## AsCrNiO5 in C2/c
r2SCAN+U results
D_calc: 4.80 g/cc
decomposition energy (negative if stable): 1 meV atom⁻¹